First-principles data

Q: What does PBEsol ΔSCF on r2SCAN+rVV10 geometries give for a Se atom (in HSe; bonded to H, and to 3 Ru of the surface) of reacted H2Se (split into HSe (on Ru) and H (on Ru)) on Ru(0001) with a quarter monolayer of atomic oxygen adsorbed at hcp hollows in a (2×2) arrangement (coverage 0.99 per nm²) (remark: its lab check passed, but had no case like this; its calibration, in a metal, may not carry over; other products may be lower)?
A: The BE(Se 3d5/2) relative to the Fermi edge with single-line experimental calibration is 54.49 eV.

Q: What does HISS give for a Bi_Hf center in m-HfO2 (net spin 0 μB at charge +1 and 1 μB at charge 0) (remark: one charge is never the lowest (negative U))?
A: The generalised configuration coordinate offset ΔQ between the +1 and 0 charge states is 1.66 amu^½ Å and the maximum atomic displacement between charge states +1 and 0 is 0.15 angstrom.

Q: What does optB88-vdW//rev-vdW-DF2 give for bond cleavage in Ta(NH2)Br3* yielding Ta(NH)Br3* + H* on ε-TaN(10-11) terminated by N atoms (remark: the same calculation in rev-vdW-DF2 missed its lab check)?
A: The activation energy from the adsorbed reactant is 1.11 eV.

Q: What does ωB97X-D3(BJ) give for gaseous MgCl⁺ (singlet, cation of: magnesium monochloride)?
A: The zero-point energy is 0.035 eV and the ωe is 570 cm-1.

Task: estimate the r²SCAN result for monoclinic (P21/c) HfO2 with Zr on 50% of the cation sites (stress-free, one quasi-random Hf16Zr16O64 cell) (remark: not checked against measurements).
Answer: energy relative to the polar orthorhombic Pca2_1 phase -55.8 meV per formula unit

Q: What does PBE0-D3(BJ)//ωB97X-D3(BJ) give for the gas-phase dissociative ionization e⁻ + guan → CH3CHNC(N(CH3)2)NCH(CH3)2 + CH3⁺ + 2 e⁻ (parent molecule: the neutral radical of the N,N'-diisopropyl-2-dimethylamidoguanidinato ligand) (remark: not checked against measurements)?
A: The thermochemical threshold at 0 K is 10.99 eV.

Task: estimate the B2GP-PLYP-D3(BJ)//ωB97X-D3(BJ) result for Co(CO)(NO)(PH3) → Co(NO)(PH3) + CO (gas phase) (remark: not checked against measurements).
Answer: BDE at 0 K 1.63 eV

Q: What does ωB97M-V/SMD//B3LYP-D4 with no outer waters give for the aqueous conversion of [Fe(H2NSO3)(H2O)5]²⁺ (octahedral, sextet, ligand bound by 1 sulfuryl O) to [Fe(H2NSO3)(H2O)5]²⁺ (octahedral, sextet, ligand bound by 1 amide N) (ligand, in any protonation state: sulfamate) (remark: not checked against measurements)?
A: The change in standard Gibbs free energy at 25 °C is 21.7 kJ mol⁻¹.

Task: estimate the r²SCAN result for an In atom (neighbours O at 2.07, 2.12, 2.13, 2.14, 2.26 and 2.64 Å; nearest metal Ga at 3.03 Å; 2.43 Å from the defect) at interstitial H (charge +1; as a hydroxyl; nearest metals In at 2.4 Å, Ga at 2.5 Å, In at 2.6 Å, Ga at 3.0 Å and Ga at 3.4 Å) in amorphous In-Ga oxide (In:Ga = 1:5) (remark: not checked against measurements; a learned potential made the glass; without the cell's charged background, about 0.2 eV higher per unit of positive charge; with the core hole its sign may differ).
Answer: initial-state In 1s core-level binding energy shift relative to the In average in the defect-free film 0.04 eV and change in the atom's initial-state In 1s binding energy on introducing the defect 0.31 eV

Task: estimate the HSE06+D3(BJ) result for a Mo vacancy near the interface of h-BN on monolayer MoS2 (3.1 Å into the monolayer MoS2 from interface 2, at a site bonded to 6 S) (remark: one site in one model; one charge is only metastable; the carrier is trapped on other atoms nearby; not converged with the cell's size; this method missed its lab check).
Answer: defect level (-2/-3) above the valence band edge of monolayer MoS2 2.51 eV, transition level below conduction band of monolayer MoS2 (-2/-3) -0.39 eV, transition level above valence band of h-BN (-2/-3) 2.92 eV and transition level below conduction band of h-BN (-2/-3) 2.61 eV

Q: What does r²SCAN give for Ce-substituted Pca2₁ ZrO2, 6.25% of cation sites ((111) film at +3% biaxial strain, one quasi-random Zr30Ce2O64 cell, uniform polarization reversal with oxygen crossing the cation planes, through Pbcm) (remark: the same calculation in r2SCAN+rVV10 missed its lab check; real films switch at far lower fields)?
A: The Ec (intrinsic, max. path slope, forward) is 15.2 MV/cm and the intrinsic coercive field from max. dE/dP along the path, backward switching is 15.3 MV/cm.

Task: estimate the r2SCAN+rVV10 result for a rearranged bare (010)-oriented beta-Ga2O3 surface after adsorbing 20.4 × 10¹⁴ H atoms/cm² (1.37 nm² cell) (remark: a rebuilt layer, which a real surface needn't reach; from a provisional projection).
Answer: arithmetic mean of the H-O ICOHP over added H atoms bonded to 1 O -9.24 eV and ICOBI bond index of the H–O bonds, averaged over added H with O coordination number 1 0.76